Computed values

At the SevenNet-l3i5 (machine-learned potential) level, monoclinic Li6BiAsO8 (P2, monoclinic) shows a formation energy of -1.66 eV/atom.

According to PET-OMat-S (machine-learned potential), Mg5Co9Sb7 (P-6) has a formation energy of -0.04 eV/atom.